Formula	Theory	Inelastic lifetime τ of 2 eV electrons in the G0W0 approximation [fs]	Electron λ_inel (2 eV, G₀W₀) [nm]	Electron λ_inel (5 eV, G₀W₀) [nm]	G0W0 quasiparticle lifetime of holes 2 eV below the Fermi level [fs]	G0W0 hole inelastic mean free path at 2 eV [nm]
auricupride (Cu₃Au)	G0W0 from r2SCAN	14.0	19.8	3.4	20.7	4.0